Simulation summary

According to r2SCAN, germanium selenide [F4̄3m] (remark: doubtful: it includes the strain energy of another functional's geometry) has a ΔE relative to the B1 phase of 283.5 meV atom⁻¹.
According to PBE+D4, a two-dimensional crystal of gallium telluride (at the lattice parameters of GaSe) has a theoretical lowest direct bandgap of 2.176 eV.
According to PBEsol, InAl₂Sb₃ [P3m1] has a GH of 25.93 GPa, a polycrystalline Young's modulus (Hill) of 66.34 GPa, a c11 of 89.33 GPa, a c12 of 32.98 GPa and a c13 of 27.67 GPa.
According to LAK, W2MoN3 [P-6m2] (-3% uniaxial strain along [1-100]) has a theoretical bandgap of 0.0 eV.